Calculated properties

| formula | symmetry | case | method | remark | result |
|---|---|---|---|---|---|
| CoGaPdTi | I-4m2, no. 119 | neutral titanium antisite on the palladium site (Ti_Pd), 32-atom cell, chemical potentials of the pure elements | MACE-MPA-0 (machine-learned potential) | - | formation energy E_f 0.85 eV |
| In3Mg12Rh | P4/mmm, no. 123 | indium-site lead (Pb_In) (site 2 of 2), substituted fraction x = 1/6 | r2SCAN meta-GGA | - | lattice parameter along the a axis 4.423 Å; c 17.22 Å; doped-site bond distance d_avg, averaged over the 12 nearest neighbours 3.177 Å; relative change in mean atomic volume 0.600 % |
| FeNiZn2 | P4mm, no. 99 | neutral iron antisite on the zinc site (Fe_Zn) (next to 4 Ni and 8 Zn), cell size N_atoms = 32 | BEEF-vdW | doubtful | total spin magnetic moment of the cell 23.74 Bohr magnetons |
| GeBi2Se4 | R-3m | sheet, 1 layer | HSE12 | - | EA 4.74 eV |